{"compound": "rutile SnO₂", "system": "In_Sn-In_Sn pair, charge 0, spin 1, about Cs symmetry, nucleus: Sn with 6 O at 2.05 to 2.08 Å, 7.4 Å from the atom with the most spin, mean of 2 alike", "method": "DD-PBE0 on HSE06 geometries", "remark": "the isotropic part lacks core polarization", "isotropic ¹¹⁹Sn hyperfine coupling constant A_iso [MHz]": 8.77, "A_dip(¹¹⁹Sn) (A∥ = A_iso + 2A_dip) [MHz]": -0.48}